Calculations on the (010) surface plane of monoclinic lead hafnium oxide PbHfO3 (P21/m, No. 11) (6.9 Å thick film) with HSE06 yield an electron affinity of 2.01 eV. With PBEsol, we obtain for Pb substituting for Ir in Sr4IrO6 (R-3c) (1 in 4) a calculated widest gap near the Fermi level of 1.055 eV and a calculated gap between filled and empty levels of 0.000 eV. Calculations on the (001) surface plane of clinopyroxene SrCoGe2O6 (7.9 Å thick film) with PBEsol yield an electron affinity of 4.03 eV. With mBEEF, we obtain for a (311)-cut slab of AuAl2 intermetallic (thickness t ≈ 13 Å) a density of states within about 0.2 eV of the Fermi level of 0.426 states/eV per atom. With HISS, we obtain for the (110) surface plane of tetragonal PdAg8 intermetallic (I4/mmm, No. 139) (12.1 Å thick film) a density of states within about 0.2 eV of the Fermi level of 0.191 states/eV per atom. Calculations on the (110) surface plane of tetragonal TaNb4CN4 (I4mm, No. 107) (6.6 Å thick film) with HSE06 (remark: doubtful: the k-mesh, or the interpolation on it, may be too coarse) yield a work function of 2.77 eV. Calculations on the (101) surface plane of tetragonal TaCo4Al5 intermetallic (P4/mmm, No. 123) (11.1 Å thick film) with vdW-DF (remark: doubtful: it includes the strain energy of another functional's geometry) yield a surface energy of 2.46 J/m2. With HSE06, we obtain for monoclinic PdPt3P2Te6 (C2/m, No. 12) a density of states within about 0.4 eV of the Fermi level of 0.264 states/eV per atom. With HSE06, we obtain for orthorhombic Cd2GaNO2 (Cmc21, No. 36) a density of 6.505 g/cm³, a mean distance to the nearest neighbour of 1.998 Å, a lattice constant a of 10.35 Å, a lattice constant b of 6.059 Å, a lattice constant c of 5.545 Å and a mean distance from Cd to its 4 nearest neighbours of 2.235 Å. With optB86b-vdW, we obtain for Hf substituting for Ta in TaMnPt2 (P4/mmm) (1 in 8) (remark: doubtful: the average over energy may be far from the value at the Fermi level itself, and can even change the other way) a density of states within about 0.4 eV of the Fermi level of 0.487 states/eV per atom and a spin polarisation near the Fermi level of -52.78 %. Calculations on a two-dimensional (2D) nanosheet of rhombohedral CaZnAsCl (R-3m, No. 166) (1-layer) with r²SCAN+D4 yield a hole mass (harmonic mean over directions) of 0.231 m_e. With r2SCAN, we obtain for the (100) surface plane of tetragonal BaAuZnGa2 intermetallic (I-4m2, No. 119) (4.6 Å thick film) a mean distance to the nearest neighbour of 2.753 Å, a distance between the film's outermost nuclei of 2.574 Å and a shortest distance between two atoms of 2.580 Å. With MACE-MPA-0 (machine-learned potential), we obtain for a silver dopant on a copper site in tetragonal copper titanium telluride CuTi2Te4 (I41/amd, No. 141) (substitution level 1/4) a substitution energy of 0.20 eV. With MS1, we obtain for a neutral tin-on-tellurium antisite defect in orthorhombic SrSnSeTe (Pmm2, No. 25) (supercell of 32 atoms) (remark: doubtful: the moment doesn't fit the electron count, so bands are partly filled on this k-mesh) a net spin moment of the cell of 0.999 μB and a largest spin moment on one atom of 0.353 μB. With r2SCAN, we obtain for a neutral Ti-on-Mo antisite in TiMoCN (P-3m1) (32-atom cell) a density of states within about 0.4 eV of the Fermi level of 0.474 states/eV per atom. Calculations on a cobalt dopant on a nickel site (4-fold site) in monoclinic CaLa2Ni4Ga2 intermetallic (C2/m, No. 12) (substitution level 1/12) with MACE-MPA-0 (machine-learned potential) yield a substitution energy of 0.43 eV. With r2SCAN, we obtain for a two-dimensional (2D) nanosheet of monoclinic zirconium tantalum selenide Zr2TaSe6 (C2/m, No. 12) (1-layer) a work function of 5.06 eV. Calculations on the (010) surface of Ru3CuAl6 (Amm2) (4.3 Å film) with PBEsol yield a work function of 4.69 eV. Calculations on the (101) surface plane of tetragonal MnAl intermetallic (P4/mmm, No. 123) (12.8 Å thick film) with HISS (remark: doubtful: it includes the strain energy of another functional's geometry) yield a surface energy of 1.11 J/m2. With HISS, we obtain for a neutral scandium vacancy in cubic ScCoCuSn intermetallic (F-43m, No. 216) (supercell of 32 atoms) a density of states within about 0.4 eV of the Fermi level of 0.538 states/eV per atom. With r2SCAN, we obtain for a neutral nickel vacancy (site 1 of 4) in trigonal Sc3Ni8In intermetallic (P3m1, No. 156) (36 atoms per supercell, pure elements as reference) a formation energy of 1.92 eV. Calculations on cubic hafnium iridium boride Hf2Ir6B (Fm-3m, No. 225) with MACE-MPA-0 (machine-learned potential) yield a shear modulus (Hill average) of 143.9 GPa, a Young's modulus (Hill average) of 371.9 GPa, an elastic constant C11 of 478.5 GPa, an elastic constant C12 of 207.0 GPa, an elastic constant C44 of 149.7 GPa and a highest zone-centre vibration of the computed cell of 640.2 cm⁻¹. With PBEsol, we obtain for a silicon dopant on a germanium site (site 1 of 3) in triclinic SrGe2O5 (P-1, No. 2) (substitution level 1/8) a substitution energy of -2.69 eV. Calculations on the (10-10) surface plane of trigonal molybdenum platinum carbide Mo2PtC (P-3m1, No. 164) (7.5 Å thick film) with r2SCAN yield a mean distance to the nearest neighbour of 2.238 Å, a distance between the film's outermost nuclei of 6.285 Å and a shortest distance between two atoms of 2.043 Å. With MS0, we obtain for the (110) surface plane of orthorhombic Ti5Nb intermetallic (Amm2, No. 38) (7.8 Å thick film) a calculated band gap of 0.00 eV. With r2SCAN, we obtain for a niobium dopant on a tantalum site (site 1 of 2) in hexagonal tantalum lead sulfide Ta3PbS6 (P63/mcm, No. 193) (substitution level 1/12) a density of states within about 0.4 eV of the Fermi level of 0.299 states/eV per atom. Calculations on a magnesium dopant on an indium site (site 1 of 8) in monoclinic In2PAs (Cm, No. 8) (substitution level 1/16) with HSE06 (remark: doubtful: it includes the strain energy of another functional's geometry) yield a substitution energy of 0.46 eV. With PBEsol, we obtain for S substituting for As in Sr5As3H (P63/mcm) (1 in 12) a calculated widest gap near the Fermi level of 0.690 eV and a calculated gap between filled and empty levels of 0.000 eV. Calculations on an antimony dopant on an arsenic site (site 2 of 2) in tetragonal Ca8As5S (I-4, No. 82) (substitution level 1/10) with HSE06 (remark: doubtful: this method may have relaxed the cell to another structure than the given one) yield a density of states within about 0.4 eV of the Fermi level of 0.009 states/eV per atom. With LDA, we obtain for a neutral lead vacancy (site 2 of 3) in monoclinic Pb5STe4 (C2/m, No. 12) (30 atoms per supercell, pure elements as reference) (remark: doubtful: it includes the strain energy of another functional's geometry) a formation energy of 2.20 eV. With HSE06, we obtain for the (110) surface plane of orthorhombic In3As2Sb (Cmc21, No. 36) (4.3 Å thick film) (remark: doubtful: it includes the strain energy of another functional's geometry) a surface energy of 0.36 J/m2. With HISS, we obtain for the (001) surface plane of monoclinic scandium gallium oxide ScGaO3 (C2/c, No. 15) (7.9 Å thick film) (remark: doubtful: it includes the strain energy of another functional's geometry) a surface energy of 1.49 J/m2.